Simulation summary

| Compound | Case | Method | Remark | Result |
|---|---|---|---|---|
| gas-phase reaction Ir(Me-amd)(CO)2 → Ir(CO)2 + Me-amd | Me-amd: N,N'-dimethylacetamidinate | optB88-vdW//PBE0-D3(BJ) | not checked against measurements; spin-orbit coupling is treated only roughly | reaction enthalpy at 298 K 408.0 kJ mol⁻¹ |
| gas-phase EI fragmentation TaClBr2 + e⁻ → [TaBr2]⁺ + Cl + 2e⁻ | - | ωB97M-V//ωB97X-D3(BJ) | not checked against measurements; a ground state's spin is unsure | thermochemical threshold Eth(0 K) 12.39 eV |
| hydroxylated wurtzite ZnO(0001), with 5.6 bridging OH per nm², after replacing 3.7 OH per nm² by Br | reaction OH(surface) + HBr(g) → Br(surface) + H2O(g), 1.08 nm² cell | r2SCAN+rVV10 | not checked against measurements; the polar slab has an unscreened field | mean reaction energy between zero coverage and this coverage -1.29 eV; mean energy change of the reaction on going from 1.9 nm⁻² to this coverage -1.20 eV |
| initially bare NiAl(110), after adsorbing 8.7 O per nm² | reaction 1/2 O2(g) → O(surface), 0.92 nm² cell | r2SCAN+rVV10 | this method missed its lab check; a rebuilt layer, which a real surface needn't reach; r2SCAN+rVV10's magnetism here may be an artefact | mean reaction energy between zero coverage and this coverage -3.81 eV; mean energy change of the reaction on going from 4.3 nm⁻² to this coverage -3.96 eV |
| wurtzite Al0.75Sc0.25N with La on 16.7% of the cation sites | (0001) film at -1% biaxial strain, one quasi-random Al28Sc12La8N48 cell, lowest unconstrained path found for polarization reversal in 48 formula units | LDA | not checked against measurements; the path passes a structure below both polar states; the saddle is unconfirmed | barrier height for polarization switching 26.8 meV per formula unit |
| Co(Me-amd)2 adsorbed on Al/Co-terminated CoAl(110) | Me-amd: N,N'-dimethylacetamidinate | rev-vdW-DF2 | - | change in zero-point energy upon adsorption 0.12 eV; adsorbate net charge from Bader charge analysis -0.67 e; ΔΦ (after minus before adsorption) at one adsorbate per 1.6 nm² -1.61 eV; ω_max of the adsorbate (harmonic) 3071 cm-1 |
| gas-phase reaction vtms → Si(CH2)(CH3)(CHCH2) + CH4 | vtms: vinyltrimethylsilane, SiC5H12 | rev-vdW-DF2//PBE0-D3(BJ) | the same calculation in ωB97M-V missed its lab check on main-group barriers | single-step activation enthalpy at 298 K 337.3 kJ mol⁻¹ |
| wurtzite GaN with Sc on 33.3% of the cation sites, with the dopants confined to every second basal plane | stress-free, Ga32Sc16N48 cell | HSE06 | not checked against measurements | ε⊥^S (static, E ⊥ c) 10.55; static dielectric tensor component ε33 at fixed strain 11.88 |
| As on an interfacial Si site (coincidence interface, Si-terminated CoSi2(111) / Ru(0001)) | substituting on the most compressed Si site, one solute atom per 0.86 nm², matched at 7:13 surface cells, rotated by 5.2°, Ru strained by 2% and 2% | r²SCAN | not checked against measurements; an idealized interface, with no sites tried inside the Ru | solute segregation energy, referenced to a substitutional site in bulk CoSi2 (negative values favour segregation) 0.16 eV |
| GeCl4 adsorbed on the clean Si-Co-Si-terminated CoSi2(111) surface | coverage 0.91 per nm², reacted: split into GeCl3 (on Co and Si) and Cl (on Co and Si), 1 Ge-Cl bond opened | r2SCAN+rVV10 | not checked against measurements; other products may be lower | energy of reactive adsorption from the gas phase, negative for exothermic adsorption -2.44 eV |
| O_i in a-In-Ga-Zn-O (In:Ga:Zn = 2:1:3) | at a site where it rests at charge 0 as a peroxide ion, with O bonded to Zn at 1.95 Å, Zn at 2.13 Å, In at 2.24 Å, and O bonded to Zn at 2.02 Å, Ga at 2.16 Å, Zn at 2.47 Å | HSE06 (relaxed in HSE06) | a learned potential made the glass; not checked against measurements, and a related check on crystals missed; one site in one model; a lower form of another sort isn't counted | acceptor level (0/-1) below Ec -0.03 eV; acceptor level (0/-1) above Ev 2.27 eV |
| neutral Ag atom interacting with a neutral Hf atom in vacuum | zero of energy at infinitely separated atoms, lowest electronic state obtained | scalar-relativistic CCSD(T) | not checked against measurements; lacks spin-orbit coupling, which matters here | interaction potential at an internuclear distance of 1.1 Å 148.5 eV; interaction potential at an internuclear distance of 1.2 Å 94.32 eV; interaction potential at an internuclear distance of 1.3 Å 60.40 eV; interaction potential at an internuclear distance of 1.4 Å 38.69 eV; interaction potential at an internuclear distance of 1.5 Å 24.82 eV; interaction potential at an internuclear distance of 1.6 Å 15.94 eV |